Simulation summary

The As_Ge defect in Ti2SiGe (space group Pmmm) (1 in 8) was studied in DFT (PBEsol), where its density of states within about 0.4 eV of the Fermi energy equals 0.638 states/eV per atom. The Ge_Al defect in WOs2Al (space group Fm-3m) (1 in 8) was studied in optB86b-vdW (remark: doubtful), where its density of states within about 0.4 eV of the Fermi energy equals 0.607 states/eV per atom.